Simulation summary

| compound | space group | system | theory | κ_L along the highest-κ direction at 300 K (r2SCAN, BTE) [W/m·K] | average lattice thermal conductivity κ_L at 300 K without isotope scattering (Boltzmann transport equation, r2SCAN) [W/m·K] | four-phonon contribution to the total scattering rate of heat-carrying phonons at 300 K (BTE, r2SCAN) [%] | cutoff MFP giving half of the total lattice thermal conductivity at 300 K by the BTE with the r2SCAN meta-GGA [nm] | r2SCAN phonon thermal conductivity in the a direction at 300 K from Boltzmann transport theory [W/m·K] | b-axis κ_l at T = 300 K obtained by solving the BTE with the r²SCAN functional [W/m·K] |
|---|---|---|---|---|---|---|---|---|---|
| Ba2Sn | Fm-3m | temperature: 300 | r²SCAN | 2.28 | 2.30 | 10.2 | 26.6 | 2.28 | 2.28 |